Calculated properties

Calculations on lanthanum palladium germanide (LaPd3Ge) in Imma, orthorhombic with PBEsol yield a lattice constant a of 5.439 Å, a lattice constant b of 8.573 Å, a lattice constant c of 8.337 Å, a density of 9.069 g/cm³, a mean distance to the nearest neighbour of 2.609 Å and a mean distance from Ge to its 6 nearest neighbours of 2.493 Å. With HSEsol, we obtain for a sheet of In2Ga2SSe3 in Pm, monoclinic (1 layer thick) a theoretical band gap of 2.41 eV. With HISS, we obtain for Zr3In2Ga in P4/mmm a theoretical band gap of 0.00 eV. With r²SCAN+SOC, we obtain for the (100) facet of yttrium rhodium gallium silicide (YRh2GaSi) in P4/nmm, tetragonal (thickness t = 8.1 Å) (remark: doubtful) a density of states within about 0.2 eV of the Fermi level of 0.496 states/eV per atom. Calculations on TiPd4 in I4/m with EAM (force field) yield a bulk modulus of 151 GPa. Calculations on a neutral In vacancy (site 5 of 6) in In2PSb in Pm (24-atom cell) with HSE06 yield a theoretical gap between filled and empty levels of 0.000 eV. With r²SCAN, we obtain for the intermetallic CoNi4 (110) surface in I4/m, tetragonal (thickness t = 11.6 Å) a work function of 4.35 eV. Calculations on the (0001) surface of Bi3Se3O in P63/m (12.1 Å film) with r²SCAN+rVV10 yield a work function of 3.91 eV. Calculations on Be3HgMgZnTe6 in Cm with r²SCAN+SOC (remark: doubtful: it includes the strain energy of another functional's geometry) yield an energy of mixing from Be3HgZn2Te6 and Be3HgMg2Te6 in the P3m1 structure of 3.411 meV/atom. Calculations on Se substituting for Bi in Rb2KAu3Bi2 in R-3m (1 in 8) with HSE06 (remark: doubtful) yield a substitution energy of -0.19 eV. Calculations on barium palladium germanide (BaPd4Ge4) in I4/m, tetragonal with r²SCAN yield a density of states within about 0.2 eV of the Fermi level of 0.299 states/eV per atom. Calculations on an Al dopant on a Cd site (Al_{Cd}) in copper cadmium gallium telluride (CuCd2GaTe4) in I-42m, tetragonal (substitution level 1/8) with vdW-DF2 (remark: doubtful: it includes the strain energy of another functional's geometry) yield a substitution energy of -0.10 eV. With SevenNet-l3i5+D3(BJ) (machine-learned potential), we obtain for CuAsO4 in I41md, tetragonal a shear modulus (Hill average) of 60.03 GPa, a Young's modulus (Hill average) of 162.9 GPa, an elastic constant C11 of 303.4 GPa, an elastic constant C12 of 47.60 GPa, an elastic constant C13 of 177.6 GPa and an elastic constant C33 of 419.4 GPa. With HSEsol, we obtain for the (100) facet of zirconium niobium nitride (Zr4NbN4) in I4/m, tetragonal (thickness t = 10.6 Å) a work function of 2.43 eV. Calculations on the intermetallic Sc3Ru2PdIn3 (10-10) surface in P-62m, hexagonal (thickness t = 19.8 Å) with MS-PBEl yield a density of states within about 0.2 eV of the Fermi level of 0.702 states/eV per atom. With r²SCAN, we obtain for intermetallic Fe6NiPt in P4/mmm, tetragonal a density of states within about 0.4 eV of the Fermi level of 0.691 states/eV per atom, a spin polarisation near the Fermi level of -62.99 % and a largest spin moment on one atom of 3.032 μB. With r²SCAN+rVV10, we obtain for a neutral F vacancy (V_{F}) (site 1 of 3) in rubidium beryllium fluoride (RbBeF3) in P212121, orthorhombic (40-atom supercell) a theoretical widest gap near the Fermi level of 4.908 eV and a theoretical gap between filled and empty levels of 1.971 eV. Calculations on Sn2Pt3S3Se7 in P3m1, trigonal with HSE06 yield a density of states within about 0.4 eV of the Fermi level of 0.068 states/eV per atom. With r²SCAN, we obtain for the (101) facet of yttrium indium oxide (Y6In3O2) in I4/mmm, tetragonal (thickness t = 4.6 Å) a density of states within about 0.2 eV of the Fermi level of 0.515 states/eV per atom. Calculations on Cl substituting for O (site 1 of 7) in α-Na2Cr2O7 in P-1 (1 in 28) with PBE0 yield a theoretical widest gap near the Fermi level of 3.888 eV, a theoretical gap between filled and empty levels of 3.888 eV, a net spin moment of the cell of 1 μB and a largest spin moment on one atom of 0.809 μB. Calculations on a sheet of W3Mo2S5Se5 in Cm, monoclinic (layer count 2) with HSE06+D3(BJ) yield a theoretical smallest direct gap of 1.979 eV and a hole mass (harmonic mean over directions) of 1.027 m_e. Calculations on a neutral S-on-Te antisite (site 2 of 4) in Cd8STe7 in Amm2 (32-atom cell, from the pure elements) with r²SCAN yield a formation energy of -0.12 eV. Calculations on a sheet of PdSnSe4 with HISS yield a theoretical widest gap near the Fermi level of 1.413 eV and a theoretical gap between filled and empty levels of 1.413 eV. With PBEsol, we obtain for C substituting for N (site 2 of 2) in Ga7N2P3As2 in P1 (1 in 4) (remark: doubtful) a substitution energy of 1.74 eV.